## Na2LuMoO4(PO4) (Ibca), interstitial O
r2SCAN with HSE06 band edges results
zero-phonon transition energy for hole capture by the q = -1 defect: 3.29 eV
Franck–Condon shift for hole capture at charge -1: 2.56 eV

## 3C-silicon carbide (F-43m), substitutional Mg on the Si site
hybrid DFT (HSE06) results
zero-phonon line for electron capture in charge state -1: 0.95 eV
Franck-Condon shift d_FC for capture of an electron by a center of charge -1: 0.37 eV
mean phonon energy ħω for electron capture at q = -1: 83 meV
Huang–Rhys factor S (lower bound, electron capture, q = -1): 4.4
classical nonradiative multiphonon (NMP) barrier for electron capture in charge state -1: 0.23 eV
emission peak energy for radiative electron capture in charge state -1: 0.58 eV

## carbon (Fd-3m), interstitial Pd atom
r2SCAN with HSE06 band edges results
zero-phonon transition energy for hole capture by the q = -1 defect: 3.81 eV
Franck–Condon shift for hole capture at charge -1: 0.06 eV
luminescence band maximum for radiative capture of a hole by the defect with charge -1: 3.75 eV
300 K emission peak width (FWHM) for capture of a VBM hole by the -1 charge state: 0.13 eV

## defect-spinel aluminium sulfide, Al vacancy, crystallographic site 8e, x/a = 0, y/b = 0.25, z/c = 0.2
r2SCAN with HSE06 band edges results
remark: further charges may be stable
zero-phonon line for electron capture in charge state -2: 1.52 eV
Franck-Condon shift d_FC for capture of an electron by a center of charge -2: 0.86 eV
mean phonon energy ħω for electron capture at q = -2: 39 meV
Huang–Rhys factor S (lower bound, electron capture, q = -2): 22.0
classical nonradiative multiphonon (NMP) barrier for electron capture in charge state -2: 0.13 eV
emission peak energy for radiative electron capture in charge state -2: 0.66 eV